First-principles data

ordered In0.75Al0.25P0.875Sb0.125 (space group R3m), Sn incorporated on the In sublattice (site 2 of 6), 1/18 substitution; DFT-PBEsol (remark: doubtful); cell spin magnetic moment 0.108 μ_B; largest local magnetic moment (spin contribution) 0.014 μ_B
ordered BiSbS1.5Te1.5 (space group P2/m), 2D form, 3-layer; rVV10; calculated minimum direct band gap 0.252 eV
MgZrNi2, (010)-oriented film, about 10 Å thick, orientation given in the ordered crystal's axes, with indium in place of the outermost magnesium; HSE12s; calculated band gap E_g 0.00 eV
rutile SnO2 (space group P42/mnm); DFT-HSE06; directional harmonic mean hole mass ⟨1/m_h*⟩⁻¹ 1.396 m₀
BaAu2SnSe4 (space group I222); GW (G0W0 from r²SCAN); calculated band gap E_g 1.80 eV
tetragonal SrTiO3, Re incorporated on the Sr sublattice, 1/8 substitution; SevenNet-l3i5 (machine-learned potential); energy of substitution 9.72 eV
Lu5Si3O (space group Fmmm), neutral missing O atom, 36-atom supercell, referenced to the pure elements; DFT-PBEsol; E_f 6.10 eV
Mg5Zn4 (space group I4/mmm); HSEsol; density of states within about 0.2 eV of the Fermi energy 0.317 states/eV per atom
TiIn2 (space group Cmmm); MACE-MPA-0 (machine-learned potential); Hill shear modulus 34.87 GPa; Young's modulus E in the Hill approximation 91.25 GPa; VRH Poisson's ratio 0.308; polycrystalline longitudinal sound velocity 4.086 km/s; transverse acoustic velocity v_T in polycrystalline form 2.151 km/s; Debye temperature (elastic) 262.2 K
half-Heusler LiZnAs (space group F-43m), (110) face, thickness t = 12.5 Å; DFT-PBEsol; CBM depth below vacuum 3.13 eV
W2C, (11-20)-oriented film, ca. 10 Å thick, outermost tungsten exchanged for molybdenum; DFT-r2SCAN; density of states within about 0.2 eV of the Fermi energy 0.595 states/eV per atom
In6Al7 (space group R-3m), neutral missing Al atom (6-fold site), 26-atom supercell; DFT-r2SCAN; average outward relaxation of the first-neighbor shell around the defect -0.144 Å; largest host-atom relaxation distance 0.192 Å
La2NiAu2 (space group C2/m); DFT-r2SCAN; calculated band gap E_g 0.00 eV
Ba4SrAu5 (space group P4/mmm); DFT-PBEsol; formation energy from the elements -0.66 eV/atom
VMoSiGe3 (space group Cm); AM05 (remark: doubtful: it includes the strain energy of another functional's geometry); excess enthalpy over a mechanical mixture of Cmme VMoGe4 and Cmme VMoSi4 18.54 meV/atom
Zr3Ti2NbNi9 (space group Cm); DFT-r2SCAN; density of states within about 0.4 eV of the Fermi energy 0.801 states/eV per atom; excess enthalpy over a mechanical mixture of Cm Ti2Nb4Ni9 and Cm Zr4Ti2Ni9 7.291 meV/atom